| compound | case | method | remark | result |
|---|---|---|---|---|
| CH3C(CH)C(CH)CH3 adsorbed on the Ru(10-11) surface | - | rev-vdW-DF2 | - | q_Bader(ads) -0.76 e; ΔΦ_ads at an area of 0.93 nm² per adsorbate -0.95 eV; highest harmonic vibrational frequency of the adsorbate 3020 cm-1 |
| initially bare Si0.5Ge0.5(100), with buckled dimers (p(2×2)), after adsorbing 6.5 HF per nm² | removal of one surface atom as SiF4(g), simulation cell with a 1.23 nm² cross-section parallel to the surface | HSE06//r2SCAN+rVV10 | not checked against measurements; a rebuilt layer, which a real surface needn't reach; an upper bound; one random arrangement of the alloy | energy required for removal at the least strongly held site found, any ligands being taken from the surface 1.19 eV |
| amorphous Ga-Zn oxide (Ga:Zn = 2:1) | O atom (bonded to 2 Ga and 1 Zn; 2.74 Å from the defect) at an O vacancy holding one H (charge +1; as H on metal; the missing O was bonded to 2 Ga and 1 Zn; nearest metals Ga at 1.8 Å, Zn at 2.0 Å, Ga at 2.5 Å, Zn at 3.1 Å and Ga at 3.3 Å) | HSE06 on r2SCAN geometries | such values missed their lab check; a learned potential made the glass | C_Q (e²qQ/h) of ¹⁷O 4.94 MHz |
| an isolated pair of neutral Se and Rh atoms | lowest electronic state found, the interaction energy over the bare nuclei's repulsion | scalar-relativistic r2SCAN | not checked against measurements | screening function of the repulsive pair potential at 0.7 Å 0.0227; screening function of the repulsive pair potential at 0.8 Å 0.0160; screening function of the repulsive pair potential at 0.9 Å 0.0113; screening function of the repulsive pair potential at 1 Å 0.00779; screening function of the repulsive pair potential at 1.1 Å 0.00524; screening function of the repulsive pair potential at 1.2 Å 0.00347 |
| surface reaction PO(ads) → O(ads) + P(ads) on Al-terminated RuAl(100) | - | harmonic transition-state theory on RPBE//rev-vdW-DF2 | - | log₁₀ of the forward rate constant k_f (s⁻¹) at 200 °C 8.3; log₁₀ of the forward rate constant k_f (s⁻¹) at 300 °C 9.1; log₁₀ of the forward rate constant k_f (s⁻¹) at 400 °C 9.7; log10 of the site-normalized backward rate constant in s⁻¹ at unit coverages, 300 °C 0.4 |
| Σ3 (11-1)/(-1-15)[1-10] asymmetric tilt GB in B1-HfN | - | r2SCAN | - | largest interstitial void radius, measured to the nearest nucleus 2.15 angstrom |
| amorphous In2O3 | In atom (bonded to 6 O; 3.16 Å from the defect) at interstitial H (charge -1; as H on metal; nearest metals In at 1.8 Å, In at 2.0 Å, In at 2.8 Å, In at 3.2 Å and In at 3.3 Å) | r2SCAN | not checked against measurements; a learned potential made the glass; usually not the lowest form at this charge; without the cell's charged background, about 0.2 eV higher per unit of positive charge; with the core hole its sign may differ | In 1s XPS binding energy shift (initial-state approximation) referenced to the mean of all In sites in the defect-free film -0.21 eV; initial-state In 1s core-level binding energy shift relative to the same atom in the defect-free structure -0.15 eV |
| gas-phase reaction WCl5 + Si(OH)2(OSiH3)2 → W(OSi(OH)(OSiH3)2)Cl4 + HCl | second reactant: a molecular model of a geminal silanol; surface modeled: silica | ωB97M-V//ωB97X-D3(BJ) | not checked against measurements; strong spin-orbit coupling is left out | ΔH_rxn at 298 K -58.3 kJ mol⁻¹; ΔG_rxn (100 °C, 1 bar) -40.1 kJ mol⁻¹; ΔG_rxn (200 °C, 1 bar) -34.8 kJ mol⁻¹; ΔG_rxn (300 °C, 1 bar) -29.5 kJ mol⁻¹; ΔG_rxn (400 °C, 1 bar) -24.2 kJ mol⁻¹ |